Calculated properties

compound, space group, system, functional, remark, computed bandgap [eV]
tetragonal ordered Si0.5Ge0.25Sn0.25, P-4m2, +1% biaxial strain parallel to (001), WC, doubtful: the gap is so narrow that the bands may be crossed or inverted, 0.10
T2-MgAl2C2, -, 8 GPa, GW (G0W0 from LDA), -, 2.47
trigonal InAl2P2As, P3m1, -, GW (G0W0 from PBE), -, 1.94
sinoite (disilicon dinitride oxide), -, +2% strain applied along the [010] axis, PBE0@PBE, -, 7.21